Computed values

ωB97M(2)//PBE0-D3(BJ) gives the gas-phase reaction GaH2(iPr) → GaH + C3H8 (remark: not checked against measurements) a one-step enthalpic barrier at 298 K of 229.2 kJ/mol.
PBE0-D3(BJ) gives gaseous [La(NEt2)3]2 a dipole moment of 0.84 D, a HOMO level of -5.21 eV, a theoretical E_LUMO − E_HOMO of 4.77 eV, a ZPVE of 2165.6 kJ/mol, a S°_298 of 1148 J/(mol K) and a harmonic wavenumber of the most intense infrared absorption of 2926 cm-1.
DD-r2SCAN predicts that Y on Hf's site in monoclinic HfO2 (P21/c) (net spin 2 μB at charge +1 and 1 μB at charge 0) (remark: the same atoms are lower as another defect; the carrier changes its orbital on the way; the host also self-traps holes; from an extrapolated curve; such barriers missed their lab check, and real ones can be far lower) has a classical hole capture barrier at charge 0 from the configuration coordinate diagram of 0.05 eV and a Marcus hole-capture barrier, q = 0 of 0.05 eV.
r2SCAN+rVV10 gives a gain peak (mostly the bend of OH bonded to Si) in the infrared difference spectrum (after less before, reacting groups only, field normal to the surface, 20 cm-1 line width) of the step O-HfCl3* + NH3 → O-HfCl2(NH2)* + HCl (earlier: HfCl4 binds at O-H and loses Cl as HCl) on α-cristobalite SiO2(101) slab bearing 4.9 single silanols (≡Si-OH) per square nanometer of surface (1.6 nm² cell) (remark: not checked against measurements; the product may have lower forms) an IR intensity gained per cell (single-line equivalent at equal height) of 13 km/mol.
ωB97M-V with measured sublimation enthalpies and rev-vdW-DF2's formation energy of the solid predicts that TaSi2(s) formation via TaI5(g) + 13/2 SiH3Cl(g) → TaSi2(s) + 5/4 SiI4(g) + 13/4 SiH2Cl2(g) + 13/2 H2(g) (remark: this method missed its lab check) has a ΔH_298K for the reaction of -2.77 eV.
DFT-r2SCAN gives an O atom (bonded to 1 In and 3 Zn; 3.79 Å from the defect) at interstitial H (charge -1; as H on metal; nearest metals Zn at 1.6 Å, Zn at 1.7 Å, In at 2.7 Å, In at 3.4 Å and Ga at 3.6 Å) in amorphous In-Ga-Zn oxide (In:Ga:Zn = 5:1:6) (remark: such values missed their lab check; a learned potential made the glass; usually not the lowest form at this charge; includes a lasting rearrangement of the glass) a C_Q (e²qQ/h) of ¹⁷O of -1.87 MHz and an asymmetry parameter of the nuclear quadrupole interaction of 0.71.
rev-vdW-DF2//r2SCAN+rVV10 gives trichloro(propyl)silane adsorbed on amorphous Al2O3 with 7.2 OH per nm² (1.11 nm² cell) (remark: not checked against measurements; includes a surface proton's move; one patch of a glass that a learned potential made; the slab has a lower form) a non-dissociative adsorption energy (negative if bound) of -0.70 eV.
RPBE gives Ru_5 cluster on the bare WC(0001) surface with W as the outermost layer (lowest form found, unreacted with the surface) (remark: the same calculation in r2SCAN+rVV10 missed its lab check; a larger cell may hold a lower, longer shape) an E_(N−1) + E_1 − E_N (adsorbed clusters and isolated adatom) of 0.60 eV.